DFT results

1. rhombohedral SrCe<sub>5</sub>Ni<sub>3</sub> [R-3m, no. 166]: r2SCAN meta-GGA volume 24.4 Å³/atom
2. tetragonal NbFe<sub>12</sub>Co<sub>3</sub>Be<sub>32</sub> [I-4m2, no. 119]: r2SCAN meta-GGA largest atomic moment 2.60 μB, magnetisation 0.88 T, size of the spin polarisation at Fermi level 19 %, lead of parallel spins over the best other order 111 meV per magnetic atom